Computed values

According to ωB97M-V//ωB97X-D3(BJ), the gas-phase dissociation GaMe2(SiH3)⁺ → GaMe(SiH3) + CH3⁺ (remark: not checked against measurements) has a dissociation energy at 0 K of 4.65 eV. At the ωB97M-V//ωB97X-D3(BJ) level, the gas-phase dissociation Al(O2CH)2⁻ (rearranged) → Al(O2CH) + O2CH⁻ (remark: not checked against measurements) shows a dissociation energy at 0 K of 1.90 eV. According to ωB97M-V//ωB97X-D3(BJ), the GeH2⁻ + H2O dissociation channel of gas-phase GeH2(OH2)⁻ (a loose complex of fragments) (remark: not checked against measurements) has a dissociation energy at 0 K of 0.42 eV. At the ωB97M-V//ωB97X-D3(BJ) level, the gas-phase dissociation Ti(MeCp)Br3⁺ → Ti(MeCp)Br2 + Br⁺ (remark: not checked against measurements; far from the other functionals) shows a dissociation energy at 0 K of 5.50 eV.